Simulation summary

Calculations on the Si-Ga pair (Si_C–Ga_Si) in 4H-carborundum in P63mc, no. 186 (in its lowest form at each charge) with DD-r2SCAN (remark: the pair may not be bound; not checked against measurements) yield a lowest of the three principal elastic dipole components, charge -1, Fermi level pinned to the VBM (positive = lattice dilation) of 25.4 eV, a middle principal elastic dipole moment at charge -1, Fermi level at VBM (sign convention: positive expands the crystal) of 27.8 eV and a largest elastic dipole eigenvalue at charge -1, Fermi energy at the valence-band maximum (positive if the lattice expands) of 32.2 eV.
Calculations on an N vacancy with added H near the interface of Si3N4 on Si(001) (3.7 Å into the amorphous Si3N4 from interface 1) with HSE (remark: one site in one model; the passivant doesn't stay bonded at the defect; its depth differs with its charge) yield a spin-only total magnetic moment of the supercell, charge state +1 of 1 μ_B, a d_min of the H atom (bond to N, q = +1) of 1.023 Å, an IAO charge of the H atom, charge state +1 of 0.32 e and a largest atomic Hirshfeld spin population, on Si, charge state +1 of 0.27 μ_B.
Calculations on the gas-phase dissociative ionization e⁻ + NbCl5(NCMe) → NbCl5⁺ + MeCN + 2 e⁻ (NCMe: acetonitrile) with ωB97M-V//ωB97X-D3(BJ) (remark: not checked against measurements) yield a thermochemical onset at 0 K of 10.94 eV.
Calculations on a Pd substitutional on Al (Pd_Al) in wurtzite aluminium nitride (charge 0, spin 3/2, about C3v symmetry, nucleus: Al with 4 N at 1.88 to 1.89 Å, 3.11 Å from the atom with the most spin, mean of 3 alike) with DD-PBE0 on HSE06 geometries (remark: the isotropic part lacks core polarization) yield an a_iso(²⁷Al) of -1.20 MHz and a ²⁷Al anisotropic hyperfine constant b (A∥ = a + 2b) of 0.46 MHz.
With rev-vdW-DF2, we obtain for monolayer PtS2 on a polar monolayer of α-In2Se3-type Ga2Te3 (2×2 on √3×√3 cells, rotated by 30°, the polar layer strained to fit, the polar layer's dipole away from PtS2, which lies on its sixfold side) (remark: not checked against measurements; rough, as the gap is nearly or fully closed) an absolute VBM position (referenced to the vacuum above) of -5.470 eV and an EC − E_vac,top of -5.384 eV.
With r2SCAN ΔSCF, we obtain for the O atom (of those within 4 Å) whose 1s level changes most at an O vacancy holding one H (charge -1; with two electrons trapped on metals) in amorphous indium gallium oxide with an atomic In:Ga ratio of 2:1 (remark: not checked against measurements; a learned potential made the glass; most sites may ionize in a larger cell; some sites aren't minima in HSE06; some sites include a lasting rearrangement of the glass; most sites are probably less stable than at charge +1) a 1σ spread of the O 1s core-level binding-energy shift over 23 sites of 0.42 eV.
Calculations on an ordered monolayer of the alcohol C10H5F17O (R-OH → RO* + ½ H2, R = 1H,1H,2H,2H-perfluorodecyl) on bare Pt(111) with optB88-vdW on rev-vdW-DF2 geometries (remark: this kind of calculation missed its lab check) yield an energetically most favorable coverage on a per-molecule basis (out of 2.5, 3 and 3.75) of 3.75 molecules/nm².
Calculations on an O atom (neighbours Ga at 1.87 Å (which has 4 O), In at 2.03 Å (5 O), In at 2.19 Å (5 O); 2.39 Å from the defect) at an O vacancy (charge +2; the missing O was bonded to 1 In and 2 Zn; nearest metals Zn at 2.2 Å, In at 2.4 Å, Zn at 3.0 Å, Ga at 3.1 Å and Ga at 3.2 Å) in reduced-density amorphous InGaZnO4 (ρ = 5.24 g cm⁻³) (1 eV broadening, energy scale calibrated to ZnO's measured peak) with LAK with a full core hole on r2SCAN geometries (remark: such values missed their lab check; a learned potential made the glass) yield a leading-edge position of the O K-edge XAS at σ_abs = 0.25 Mb of 530.61 eV, an O K-edge XAS centroid (528–548 eV) of 538.10 eV, a X-ray absorption peak energy Ep (O K edge, 1st of 4 peaks) of 530.9 eV, an O K-edge NEXAFS peak energy (2nd peak out of 4) of 532.5 eV, an O K-edge absorption peak energy (3rd of 4 peaks) of 534.4 eV and an O K-edge XANES peak energy (peak 4 of 4) of 536.6 eV.
Calculations on a single aluminum adatom at a close-packed step of Ta(110) with r2SCAN+rVV10 (remark: this method missed its lab check on barriers; the program warned about an electronic state; the slab's magnetism may be an artefact) yield an upper-terrace surface diffusion activation energy, hop mechanism of 0.377 eV, a step-down diffusion barrier via the hopping mechanism, relative to the upper-edge site of 1.015 eV, an ES barrier for descent by hopping, E_saddle(step) − E_saddle(terrace) of 0.575 eV, a step-edge exchange barrier for downward transport, referenced to the adatom at the upper edge of 0.464 eV and a ΔEES for the exchange mechanism, ETS(descent) − ETS(terrace) of 0.024 eV.
With HSE06 ΔSCF on r2SCAN+rVV10 geometries, we obtain for a C atom (in C8H8O2Ru; bonded to H, 2 C and Ru; C-C 1.43 to 1.52 Å, C-Ru 2.25 Å; one of 2 alike) of the adsorbed product of the step Ru(chd)(CO)3 → Ru(chd)(CO)2* + CO (chd = 1,3-cyclohexadiene) on hydroxylated α-Al2O3(0001), with 15.3 bridging OH per nm² (coverage 0.73 per nm²) (remark: not checked against measurements; the product may have lower forms) a core-level C 1s binding-energy shift (relative to C bonded to H, 2 C and Ru in gaseous Ru(chd)(CO)3, C-C 1.43 to 1.51 Å, C-Ru 2.22 Å) of -1.62 eV.
With transition-state theory on RPBE//r2SCAN+rVV10, we obtain for the etch step (*Ge)3Ge(NH2) + HCl(g) → (*Ge)2GeCl(NH2) + *GeH (HCl breaking the Ge-Ge back bond) on Ge(111) with every top Ge atom bearing a single H (1.25 nm² cell) (remark: r2SCAN+rVV10 missed its lab check on barriers; a higher saddle may lie on the way) a base-10 logarithm of the forward rate per unoccupied site in s⁻¹, from the gas at 1 Torr, 25 °C of -27.8, a base-10 logarithm of the forward rate per unoccupied site in s⁻¹, from the gas at 1 Torr, 250 °C of -14.8 and a base-10 logarithm of the forward rate per unoccupied site in s⁻¹, from the gas at 1 Torr, 600 °C of -7.8.
Calculations on the etch reaction Fe(s) + 2 HCl(g) + 2 CO(g) → FeCl2(CO)2(g) + H2(g) of bulk Fe in Im-3m with r2SCAN+rVV10 (remark: not checked against measurements) yield an overall reaction energy, normalized per atom removed of -1.25 eV.